Relaxed structures from a DFT study of the etch step *OH + *OH → *O + H2O(g) (H2O forming from OH and a neighbouring OH; once the site has reacted with 2 HBr) on bare monoclinic ZrO2(-111)

They can include metastable forms and reference structures, such as a clean host or a free molecule. Learned potentials proposed many of the starting structures, and made any amorphous part.

A slab (Br2H2O72Zr36), relaxed in r2SCAN+rVV10 with the first 36 atoms held:
112
Lattice="11.9703 0 0 -4.9808 11.1149 0 0 0 22.5" pbc="T T F"
O 8.003 3.232 6
O 2.352 6.937 6
O -3.298 10.642 6
O 10.682 0.442 6.446
O 5.031 4.147 6.446
O -0.619 7.852 6.446
O 4.436 0.532 6.537
O -1.214 4.237 6.537
O 5.106 7.942 6.537
O 8.232 0.659 6.927
Zr 9.528 2.347 6.899
O 2.582 4.364 6.927
Zr 3.877 6.052 6.899
O -3.069 8.069 6.927
Zr -1.773 9.757 6.899
O 1.8 2.027 7.142
O 8.12 5.732 7.142
O 2.47 9.437 7.142
Zr 3.832 2.599 7.155
Zr -1.819 6.304 7.155
Zr 4.501 10.009 7.155
Zr 6.307 0.128 7.431
Zr 0.589 0.353 7.428
Zr 0.657 3.833 7.431
Zr 6.909 4.058 7.428
Zr 6.976 7.538 7.431
Zr 1.258 7.763 7.428
O 5.876 2.143 7.948
O 0.226 5.848 7.948
O 6.546 9.553 7.948
O -0.562 2.257 8.149
O 5.758 5.962 8.149
O 0.108 9.667 8.149
O 8.593 3.098 8.498
O 2.943 6.803 8.498
O -2.708 10.508 8.498
O 3.776 2.973 9.123
O -1.875 6.669 9.138
O 4.446 10.396 9.128
O 6.696 0.218 9.511
O 1.038 3.919 9.51
O 7.376 7.614 9.509
O 0.242 0.314 9.738
O 6.569 4.012 9.737
O 0.922 7.735 9.734
Zr -0.111 5.786 10.036
Zr 6.229 9.47 10.036
Zr 5.547 2.066 10.051
O 4.924 7.876 10.135
O 4.244 0.471 10.17
O -1.399 4.174 10.219
Zr -0.283 2.304 10.311
Zr 6.055 5.995 10.294
Zr 0.389 9.722 10.304
Zr 8.61 3.596 10.531
Zr 2.98 7.345 10.504
Zr -2.689 10.997 10.503
O 9.763 1.719 10.643
O 4.107 5.434 10.632
O -1.552 9.139 10.613
Zr 2.805 3.857 10.721
Zr 8.437 0.144 10.761
Zr -2.863 7.555 10.775
O 1.775 1.892 11.083
O 8.133 5.582 11.094
O 2.446 9.33 11.095
O 7.299 1.989 11.299
O 1.655 5.709 11.272
O -3.991 9.398 11.285
O 4.5 2.896 11.621
O -1.068 6.667 11.646
O 5.161 10.25 11.615
O 6.122 6.623 12.278
O 0.449 10.305 12.323
O -0.203 2.894 12.369
O 3.301 7.353 12.616
O 9.008 3.577 12.716
O -2.345 11.081 12.652
O 2.463 3.782 12.83
O 8.185 0.142 12.905
O -3.188 7.506 12.874
O 6.495 3.941 13.233
O 0.186 0.225 13.27
Zr 1.537 1.778 13.257
Zr 2.079 5.797 13.338
Zr 7.77 5.573 13.383
Zr 2.122 9.303 13.379
Zr 7.634 2.122 13.472
Zr -3.55 9.515 13.468
Zr 4.518 3.374 13.577
Zr -1.076 7.072 13.602
O 0.964 7.599 13.638
Zr 5.263 10.615 13.556
O 5.768 1.626 13.921
Zr -1.194 3.707 13.889
O 0.178 5.24 13.924
Zr 5.143 7.267 13.881
O 6.482 8.958 13.893
Zr -0.516 10.991 13.962
O -1.54 9.031 14.085
O 3.935 5.392 14.233
O 3.346 1.824 14.271
O -2.267 5.532 14.266
O 4.006 9.129 14.33
O 9.818 1.514 14.376
O 6.644 6.333 14.788
O 1.062 10.139 14.813
O 0.402 2.661 14.914
H 9.647 1.596 15.328
H 0.432 2.082 15.685
Br 8.119 3.297 15.946
Br -3.251 10.751 15.926

A slab (Br2H2O72Zr36), relaxed in r2SCAN+rVV10 with the first 36 atoms held:
112
Lattice="11.9703 0 0 -4.9808 11.1149 0 0 0 22.5" pbc="T T F"
O 8.003 3.232 6
O 2.352 6.937 6
O -3.298 10.642 6
O 10.682 0.442 6.446
O 5.031 4.147 6.446
O -0.619 7.852 6.446
O 4.436 0.532 6.537
O -1.214 4.237 6.537
O 5.106 7.942 6.537
O 8.232 0.659 6.927
Zr 9.528 2.347 6.899
O 2.582 4.364 6.927
Zr 3.877 6.052 6.899
O -3.069 8.069 6.927
Zr -1.773 9.757 6.899
O 1.8 2.027 7.142
O 8.12 5.732 7.142
O 2.47 9.437 7.142
Zr 3.832 2.599 7.155
Zr -1.819 6.304 7.155
Zr 4.501 10.009 7.155
Zr 6.307 0.128 7.431
Zr 0.589 0.353 7.428
Zr 0.657 3.833 7.431
Zr 6.909 4.058 7.428
Zr 6.976 7.538 7.431
Zr 1.258 7.763 7.428
O 5.876 2.143 7.948
O 0.226 5.848 7.948
O 6.546 9.553 7.948
O -0.562 2.257 8.149
O 5.758 5.962 8.149
O 0.108 9.667 8.149
O 8.593 3.098 8.498
O 2.943 6.803 8.498
O -2.708 10.508 8.498
O 3.77 2.944 9.132
O -1.87 6.68 9.132
O 4.439 10.394 9.145
O 6.71 0.216 9.524
O 1.041 3.909 9.506
O 7.367 7.624 9.51
O 0.242 0.313 9.737
O 6.561 3.998 9.741
O 0.931 7.744 9.752
Zr 5.548 2.055 10.048
Zr -0.107 5.782 10.032
Zr 6.214 9.48 10.062
O 4.246 0.471 10.189
O -1.398 4.181 10.193
O 4.92 7.873 10.157
Zr -0.286 2.297 10.302
Zr 6.044 5.996 10.276
Zr 0.403 9.735 10.327
Zr 8.614 3.607 10.505
Zr 2.975 7.333 10.516
Zr -2.689 10.995 10.504
O 9.75 1.728 10.621
O 4.088 5.419 10.584
O -1.542 9.14 10.616
Zr 2.802 3.845 10.727
Zr 8.489 0.117 10.818
Zr -2.861 7.561 10.756
O 1.766 1.881 11.095
O 8.11 5.601 11.051
O 2.456 9.337 11.154
O 7.293 1.965 11.326
O 1.636 5.683 11.273
O -3.985 9.403 11.291
O 4.537 2.925 11.646
O -1.088 6.633 11.645
O 5.188 10.259 11.655
O -0.241 2.846 12.349
O 6.069 6.517 12.284
O 0.451 10.322 12.349
O 8.956 3.647 12.628
O 3.289 7.268 12.593
O -2.38 11.082 12.66
O 2.436 3.766 12.834
O -3.205 7.485 12.852
O 8.299 0.177 13.052
Zr 1.476 1.761 13.272
Zr 7.762 5.591 13.339
Zr 2.052 5.772 13.342
O 0.158 0.184 13.401
Zr 7.575 2.139 13.413
Zr 2.081 9.29 13.416
O 6.5 3.929 13.47
Zr -3.542 9.495 13.463
Zr 4.479 3.349 13.612
Zr -1.094 7.038 13.598
O 0.95 7.584 13.633
Zr 5.274 10.472 13.735
Zr -1.26 3.726 13.849
O 6.48 8.855 13.838
O 0.149 5.23 13.936
Zr 5.104 7.169 13.902
O 5.741 1.605 13.989
O -1.519 8.987 13.983
Zr -0.56 10.984 14.01
O 3.297 1.832 14.277
O 3.899 5.353 14.276
O -2.327 5.516 14.314
O 3.967 8.968 14.316
O 9.19 2.449 14.793
O 6.661 6.31 14.791
O 1.022 10.115 14.842
O 0.223 2.574 14.894
H 9.403 1.839 15.534
H 0.019 1.906 15.57
Br -2.918 10.668 15.903
Br 10.347 0.085 16.335

A slab (Br2O71Zr36), relaxed in r2SCAN+rVV10 with the first 36 atoms held:
109
Lattice="11.9703 0 0 -4.9808 11.1149 0 0 0 22.5" pbc="T T F"
O 8.003 3.232 6
O 2.352 6.937 6
O -3.298 10.642 6
O 10.682 0.442 6.446
O 5.031 4.147 6.446
O -0.619 7.852 6.446
O 4.436 0.532 6.537
O -1.214 4.237 6.537
O 5.106 7.942 6.537
O 8.232 0.659 6.927
Zr 9.528 2.347 6.899
O 2.582 4.364 6.927
Zr 3.877 6.052 6.899
O -3.069 8.069 6.927
Zr -1.773 9.757 6.899
O 1.8 2.027 7.142
O 8.12 5.732 7.142
O 2.47 9.437 7.142
Zr 3.832 2.599 7.155
Zr -1.819 6.304 7.155
Zr 4.501 10.009 7.155
Zr 6.307 0.128 7.431
Zr 0.589 0.353 7.428
Zr 0.657 3.833 7.431
Zr 6.909 4.058 7.428
Zr 6.976 7.538 7.431
Zr 1.258 7.763 7.428
O 5.876 2.143 7.948
O 0.226 5.848 7.948
O 6.546 9.553 7.948
O -0.562 2.257 8.149
O 5.758 5.962 8.149
O 0.108 9.667 8.149
O 8.593 3.098 8.498
O 2.943 6.803 8.498
O -2.708 10.508 8.498
O 3.774 2.965 9.128
O -1.878 6.643 9.137
O 4.444 10.382 9.139
O 6.699 0.211 9.513
O 1.038 3.915 9.518
O 7.364 7.63 9.507
O 0.245 0.318 9.738
O 6.554 4.008 9.736
O 0.918 7.719 9.733
Zr -0.106 5.776 10.047
Zr 6.204 9.488 10.043
Zr 5.555 2.065 10.056
O 4.255 0.464 10.175
O 4.917 7.886 10.177
Zr -0.293 2.31 10.338
O -1.389 4.173 10.267
Zr 6.055 6.002 10.297
Zr 0.397 9.703 10.288
Zr 8.592 3.599 10.521
Zr 2.974 7.325 10.517
Zr -2.674 10.999 10.478
O 9.747 1.732 10.611
O 4.107 5.428 10.633
O -1.563 9.134 10.584
Zr 2.812 3.849 10.734
Zr 8.44 0.145 10.781
Zr -2.859 7.535 10.752
O 1.778 1.883 11.075
O 8.106 5.595 11.059
O 2.459 9.307 11.077
O 7.308 1.985 11.295
O 1.654 5.69 11.289
O -4 9.403 11.288
O 4.494 2.871 11.636
O -1.063 6.691 11.645
O 5.237 10.357 11.661
O 6.106 6.617 12.288
O 0.422 10.207 12.311
O -0.208 2.764 12.448
O -2.364 11.068 12.614
O 8.94 3.655 12.668
O 3.252 7.347 12.651
O 2.463 3.741 12.848
O -3.184 7.479 12.84
O 8.09 0.066 12.881
Zr 1.571 1.745 13.225
O 6.461 3.925 13.256
Zr 7.722 5.554 13.394
Zr 2.028 5.756 13.372
Zr 2.132 9.253 13.376
Zr -3.598 9.473 13.369
Zr 7.706 2.086 13.478
Zr 4.528 3.332 13.606
Zr -1.112 7.044 13.618
Zr 5.22 10.718 13.634
O 0.299 0.194 13.672
O 0.919 7.563 13.699
O 0.098 5.19 13.831
O 5.778 1.584 13.914
Zr -1.354 3.627 13.913
Zr 5.128 7.284 13.889
O 6.478 8.955 13.918
Zr -0.474 10.972 13.92
O 9.76 1.579 14.047
O 3.911 5.363 14.233
O -1.721 9.099 14.246
O 3.328 1.723 14.316
O -2.308 5.542 14.276
O 4.002 9.158 14.341
O 6.609 6.338 14.801
O 1.039 10.088 14.806
Br 0.503 2.697 15.697
Br 8.202 3.345 15.86

A slab (Br2O71Zr36), relaxed in r2SCAN+rVV10 with the first 36 atoms held:
109
Lattice="11.9703 0 0 -4.9808 11.1149 0 0 0 22.5" pbc="T T F"
O 8.003 3.232 6
O 2.352 6.937 6
O -3.298 10.642 6
O 10.682 0.442 6.446
O 5.031 4.147 6.446
O -0.619 7.852 6.446
O 4.436 0.532 6.537
O -1.214 4.237 6.537
O 5.106 7.942 6.537
O 8.232 0.659 6.927
Zr 9.528 2.347 6.899
O 2.582 4.364 6.927
Zr 3.877 6.052 6.899
O -3.069 8.069 6.927
Zr -1.773 9.757 6.899
O 1.8 2.027 7.142
O 8.12 5.732 7.142
O 2.47 9.437 7.142
Zr 3.832 2.599 7.155
Zr -1.819 6.304 7.155
Zr 4.501 10.009 7.155
Zr 6.307 0.128 7.431
Zr 0.589 0.353 7.428
Zr 0.657 3.833 7.431
Zr 6.909 4.058 7.428
Zr 6.976 7.538 7.431
Zr 1.258 7.763 7.428
O 5.876 2.143 7.948
O 0.226 5.848 7.948
O 6.546 9.553 7.948
O -0.562 2.257 8.149
O 5.758 5.962 8.149
O 0.108 9.667 8.149
O 8.593 3.098 8.498
O 2.943 6.803 8.498
O -2.708 10.508 8.498
O 3.768 2.962 9.139
O -1.877 6.655 9.129
O 4.45 10.378 9.137
O 6.699 0.217 9.51
O 1.044 3.906 9.52
O 7.359 7.633 9.506
O 0.252 0.319 9.73
O 6.555 4.012 9.734
O 0.909 7.715 9.745
Zr 5.538 2.073 10.041
Zr 6.206 9.48 10.047
Zr -0.09 5.774 10.057
O 4.253 0.467 10.176
O -1.385 4.164 10.233
O 4.915 7.891 10.201
Zr -0.289 2.298 10.31
Zr 6.039 6.017 10.308
Zr 0.407 9.702 10.302
Zr 8.605 3.619 10.5
Zr 2.956 7.307 10.537
Zr -2.669 10.997 10.48
O 9.741 1.735 10.611
O 4.098 5.428 10.6
O -1.548 9.129 10.617
Zr -2.858 7.531 10.739
Zr 8.448 0.129 10.758
Zr 2.803 3.869 10.772
O 1.787 1.881 11.083
O 8.082 5.604 11.059
O 2.472 9.303 11.069
O 7.302 1.993 11.29
O 1.657 5.681 11.295
O -3.997 9.403 11.286
O -1.151 6.596 11.63
O 4.548 2.921 11.657
O 5.268 10.393 11.657
O 6.069 6.574 12.322
O 0.47 10.291 12.299
O -0.226 2.74 12.424
O 8.941 3.66 12.629
O -2.372 11.066 12.62
O 3.273 7.339 12.674
O -3.181 7.482 12.844
O 8.134 0.067 12.852
O 2.423 3.736 12.88
Zr 1.592 1.748 13.228
O 0.812 7.607 13.321
Zr 7.694 2.058 13.372
Zr 7.703 5.6 13.379
Zr 2.13 9.219 13.39
Zr -3.613 9.477 13.369
Zr 2.061 5.786 13.483
Zr 4.556 3.293 13.63
O 6.582 3.87 13.589
Zr -1.133 7.031 13.596
Zr 5.221 10.753 13.632
O 0.286 0.225 13.695
Zr -1.32 3.648 13.835
O 0.083 5.227 13.82
O 6.465 8.98 13.896
Zr -0.469 10.943 13.92
O 5.823 1.528 13.967
O 4.101 5.25 14.027
Zr 5.081 7.275 13.975
O -1.729 9.089 14.237
O 3.34 1.703 14.328
O 9.577 1.727 14.259
O -2.363 5.466 14.329
O 4.047 9.239 14.286
O 6.655 6.396 14.824
O 1.014 10.015 14.81
Br 0.471 2.731 15.678
Br 2.565 6.989 15.886
